Calculated properties

* HfMnSb2 (space group P-3m1): r²SCAN worst-axis resistivity scaling figure of merit ρ_0 × λ 19.2 ×10⁻¹⁶ Ω m², current spin polarisation P 30 %